Within DFT (r2SCAN), HfTi2N (Cmmm, No. 65) is found to have a shear modulus of 102 GPa and a Young's modulus E of 252 GPa.
BaPt (P63/mmc, No. 194) was studied in DFT-PBEsol, where its shear modulus equals 20 GPa and its Young's modulus E equals 54 GPa.
In2Zr3Te6 (C2/m, No. 12) was studied in DFT (r2SCAN), where its shear modulus equals 22 GPa and its Young's modulus E equals 53 GPa.
Cd5OS4 (I-4m2, No. 119) was studied in DFT (r2SCAN), where its shear modulus equals 16 GPa and its Young's modulus E equals 45 GPa.
NiTaO4 (P2/c) was studied in DFT (r2SCAN), where its shear modulus equals 83 GPa and its Young's modulus E equals 219 GPa.
Sr6CaSn(BO3)6 (R-3, No. 148) was studied in DFT (r2SCAN), where its shear modulus equals 44 GPa and its Young's modulus E equals 111 GPa.
Within r2SCAN+rVV10, TaMo2O6 (P42/mnm, No. 136) is found to have a shear modulus of 91 GPa and a Young's modulus E of 242 GPa.
Within r2SCAN+U, Na4NiO4 (P-1) is found to have a shear modulus of 27 GPa and a Young's modulus E of 69 GPa.